Computed values

- trigonal Cu2NaTe2 (space group P-3m1), wavelength: 633, thickness: 10: r2SCAN redness (a*) 21, b* -1, metric chroma (C*) 21, solar absorptivity of a planar surface 60 %, T_vis (daylight, 10 nm thick film) 87 %, width of the hyperbolic energy window 0.39 eV
- tetragonal Zr4MgN5 (space group I4/m), wavelength: 633, thickness: 10: r2SCAN redness (a*) -8, b* 50, metric chroma (C*) 50, solar absorptivity of a planar surface 34 %, T_vis (daylight, 10 nm thick film) 68 %, width of the hyperbolic energy window 0.00 eV
- hexagonal LiC6 (space group P6/mmm), wavelength: 633, thickness: 10: r2SCAN redness (a*) -13, b* 35, metric chroma (C*) 37, solar absorptivity of a planar surface 32 %, T_vis (daylight, 10 nm thick film) 92 %, width of the hyperbolic energy window 1.09 eV
- tetragonal Y4SbSe3 (space group I4/mmm), wavelength: 633, thickness: 10: PBEsol redness (a*) -2, b* -14, metric chroma (C*) 14, solar absorptivity of a planar surface 48 %, T_vis (daylight, 10 nm thick film) 67 %, width of the hyperbolic energy window 0.00 eV
- tetragonal InCa4O5 (space group I4/m), wavelength: 633, thickness: 10: PBEsol redness (a*) -1, b* -7, metric chroma (C*) 7, solar absorptivity of a planar surface 75 %, T_vis (daylight, 10 nm thick film) 94 %, width of the hyperbolic energy window 1.32 eV
- CuCo2S4 (space group Fd-3m), wavelength: 248, thickness: 10: r2SCAN redness (a*) -4, b* 5, metric chroma (C*) 7, solar absorptivity of a planar surface 57 %, T_vis (daylight, 10 nm thick film) 26 %, width of the hyperbolic energy window 0.00 eV
- Ruddlesden–Popper V3Sr4O10, wavelength: 633, thickness: 10: r2SCAN+U redness (a*) -2, b* -9, metric chroma (C*) 10, solar absorptivity of a planar surface 74 %, T_vis (daylight, 10 nm thick film) 87 %, width of the hyperbolic energy window 0.75 eV
- NaBa2O (space group Cmme), wavelength: 555, thickness: 200: PBEsol redness (a*) -3, b* 26, metric chroma (C*) 26, solar absorptivity of a planar surface 47 %, T_vis (daylight, 200 nm thick film) 0.00 %, width of the hyperbolic energy window 0.00 eV
- LiCa3Te4 (space group Pm-3m), wavelength: 633, thickness: 10: r2SCAN+rVV10 redness (a*) -3, b* -10, metric chroma (C*) 10, solar absorptivity of a planar surface 78 %, T_vis (daylight, 10 nm thick film) 93 %, width of the hyperbolic energy window 0.00 eV
- Li2AuSn (space group F-43m), wavelength: 633, thickness: 10: PBEsol redness (a*) 43, b* -20, metric chroma (C*) 47, solar absorptivity of a planar surface 33 %, T_vis (daylight, 10 nm thick film) 76 %, width of the hyperbolic energy window 0.00 eV